Calculated properties

Calculations on BeB₂O₄ (Pc, #7) with r²SCAN yield a formation energy from the elements of -2.67 eV/atom. Calculations on K₄SeBr₂ (R-3m, #166) with G0W0 with the Bethe-Salpeter equation (from r2SCAN) yield a lowest zero-momentum exciton energy EX (G0W0/BSE) of 3.78 eV and a computed exciton binding energy included in the optical gap of 0.96 eV. Calculations on SnNb₃S₆ (P6₃22, #182) with PBE yield a mass density of 4.54 g/cm^3, a formation energy with respect to competing phases of -54 meV atom⁻¹, a cohesive energy of 5.32 eV/atom and an electronic density of states at the Fermi level N(EF) of 0.31 per eV per atom. In experiments on SnNb3S6 (hexagonal, Sn-intercalated NbS2), the density is 4.707 g/cm³ (calculated from X-ray cell). Calculations on Ni₃Be₄ (R-3, #148) with r²SCAN yield a magnetization M of 0.00 μ_B/atom. Calculations on NaCuFe₂Se₄ (I-4, #82) with r2SCAN+rVV10 yield a mass density of 4.62 g/cm^3, a formation energy with respect to competing phases of 68 meV atom⁻¹ and a cohesive energy of 3.74 eV/atom. With r2SCAN+rVV10, we obtain for KMoCl₄ (P-1, #2) a maximum atomic magnetic moment μ_max of 1.99 μB and a magnetization of 0.23 T. Calculations on NbSiP (P4/nmm, #129) with PBE yield a G of 93 GPa and an elastic modulus of 235 GPa. Calculations on LiCaPaF₈ (I-4, #82) with r²SCAN yield a mean atomic volume of 13.7 Å³/atom. With r2SCAN0, we obtain for elpasolite Cs₂KScCl₆ a computed smallest valence-to-conduction band separation at the same k-point of 6.78 eV, a mass density of 2.88 g/cm^3 and a formation energy with respect to competing phases of -19 meV atom⁻¹. Calculations on Zn₃PI₂Br (Pm, #6) with HSEsol yield a computed VBM–CBM gap of 2.61 eV. Calculations on Th₄Mn₆Ge₄C₃ (Pmmm, #47) with r²SCAN yield a mean atomic volume of 17.8 Å³/atom. With r²SCAN, we obtain for Ti3IrH4 (R32) a computed VBM–CBM gap of 0.00 eV.